formula; space group; case; functional; remark; ²⁹Si HFC A_xx (principal value of smallest magnitude) [MHz]; ²⁹Si principal hyperfine coupling constant (intermediate in magnitude) [MHz]; largest-magnitude principal value of the ²⁹Si hyperfine tensor [MHz]
4H-SiC; P63mc; interstitial Pt, 4H polytype, charge +1, spin 1/2, about C1 symmetry, nucleus: Si with 4 C at 1.85 to 1.93 Å and 1 Pt at 2.53 Å, 1.87 Å from the atom with the most spin; DFT-HSE06; the isotropic part lacks core polarization; 14.2; 15.0; 17.0
silicon-I; -; Te_{Si}–Al_{Si} pair, charge 0, spin 1/2, about C3v symmetry, nucleus: Si with 4 Si at 2.35 to 2.36 Å, 5.76 Å from the atom with the most spin, mean of 6 alike; DFT-HSE06; "the cell is far too small for this state; the isotropic part lacks core polarization"; -21.0; -21.1; -22.1
alpha-quartz silica; -; Sn_{Si}–Sn_{Si} pair, charge -1, spin 1/2, about C1 symmetry, nucleus: Si with 4 O at 1.59 to 1.62 Å, 4.89 Å from the atom with the most spin; DFT-HSE06; "a lower, rearranged state exists; the isotropic part lacks core polarization"; -21.0; -21.1; -25.2
β-silicon nitride; -; Rh_{i} center, charge +2, spin 1/2, about Ci symmetry, nucleus: Si with 4 N at 1.70 to 1.78 Å, 2.81 Å from the atom with the most spin, mean of 2 alike; DFT-HSE06; the isotropic part lacks core polarization; 0.36; 0.51; -1.72